La2In2Se5S (space group Cm) was studied in vdW-DF3-opt2, where its electron effective mass equals 0.41 m₀.
the In-Tl-Bi compound InTlBi2 (space group I-42d) was studied in PET-MAD-S 1.6 (machine-learned potential), where its minimum optical phonon frequency ω_min at the Γ point (imaginary modes negative) equals 14.75 cm^-1.